Simulation summary

Formula & System & Method & Result \\
\hline
zinc blende AlN with Dy on 33.3% of the cation sites & stress-free, one quasi-random Al32Dy16N48 cell & r2SCAN+rVV10 & V per cation 25.15 Å3 \\
polar orthorhombic (Pca21) Hf0.5Zr0.5O2 with Al on 12.5% of the cation sites, Ce on 6.25% of the cation sites and compensating vacancies on 3.12% of the O sites & stress-free, one quasi-random Hf13Zr13Al4Ce2O62 cell & r2SCAN+rVV10 & V per cation 33.26 Å3; average polar anion displacement relative to the fluorite structure 0.205 Å \\
vacancy-compensated antipolar Pbca-Hf$_{0.5}$Zr$_{0.5}$O$_{2}$ (3.12 cation% La, 3.12 cation% Sc, 1.56% of O sites vacant) & zero stress, one Hf$_{15}$Zr$_{15}$LaScO$_{63}$ special quasirandom structure (SQS) & r2SCAN+rVV10 & V per cation 33.53 Å3 \\
(Be, Zr)-codoped w-AlN with Be on 16.7% and Zr on 16.7% of cation sites & zero stress, one Al$_{32}$Be$_{8}$Zr$_{8}$N$_{48}$ special quasirandom structure (SQS) & r2SCAN+rVV10 & V per cation 21.39 Å3; c/a lattice parameter ratio 1.548; mean dimensionless internal parameter, u 0.3907 \\
AlN (wurtzite), Ga content 50% of cation sites & zero stress, one Al$_{24}$Ga$_{24}$N$_{48}$ special quasirandom structure (SQS) & r2SCAN+rVV10 & V per cation 21.68 Å3; c/a lattice parameter ratio 1.619; mean dimensionless internal parameter, u 0.3785 \\
Sn-substituted Pca2₁ HfO$_{2}$, 25% of cation sites & stress-free, one Hf$_{24}$Sn$_{8}$O$_{64}$ SQS, homogeneous ferroelectric reversal, oxygen shifting across the cation planes via the Pbcm phase & r2SCAN+rVV10 & transition-state cell volume normalized per cation site 32.36 Å3; calculated band-gap energy (at the transition state) 3.65 eV \\
layered hexagonal Al$_{0.67}$Sc$_{0.33}$N alloyed with Lu (16.7% of the cation sublattice), flat layers imposed & zero stress, one Al$_{24}$Sc$_{16}$Lu$_{8}$N$_{48}$ special quasirandom structure (SQS) & r2SCAN+rVV10 & V per cation 23.77 Å3; c/a lattice parameter ratio 1.259 \\
Hf$_{0.5}$Zr$_{0.5}$O$_{2}$ in the polar orthorhombic Pca2_1 phase & (111) film, -3% biaxial strain, Hf$_{16}$Zr$_{16}$O$_{64}$ SQS cell, homogeneous polarization switching with polar and spacer layers interchanged & r2SCAN+rVV10 & transition-state cell volume normalized per cation site 33.10 Å3; calculated band-gap energy (at the transition state) 4.72 eV \\
antipolar orthorhombic (Pbca) Hf0.5Zr0.5O2 with Y on 12.5% of the cation sites and compensating vacancies on 3.12% of the O sites & stress-free, one quasi-random Hf14Zr14Y4O62 cell & r2SCAN+rVV10 & V per cation 34.10 Å3 \\
tetragonal (P42/nmc) ZrO$_{2}$ doped with 6.25 at.% Ti (cation basis) & in-plane cell vectors of the polar phase's (111) plane scaled by +2% biaxial strain, own orientation of lowest energy, one special quasi-random Zr$_{30}$Ti$_{2}$O$_{64}$ cell & r2SCAN+rVV10 & V per cation 34.01 Å3; in-plane film stress, averaged over the two in-plane directions (tensile > 0) 2.3 GPa \\
layered hexagonal AlN alloyed with Lu (33.3% of the cation sublattice), flat layers imposed & lattice-matched in plane to wurtzite (0001), biaxially strained by -2%, one SQS supercell (Al$_{32}$Lu$_{16}$N$_{48}$) & r2SCAN+rVV10 & V per cation 22.31 Å3; c/a lattice parameter ratio 1.508; in-plane film stress, averaged over the two in-plane directions (tensile > 0) -32.6 GPa \\
Al-doped m-HfO$_{2}$ (P21/c), 6.25 cat% Al, with 1.56% compensating O vacancies & in-plane cell vectors of the polar phase's (111) plane scaled by +2% biaxial strain, own orientation of lowest energy, one special quasi-random Hf$_{30}$Al$_{2}$O$_{63}$ cell & r2SCAN+rVV10 & V per cation 32.87 Å3; in-plane film stress, averaged over the two in-plane directions (tensile > 0) -2.8 GPa \\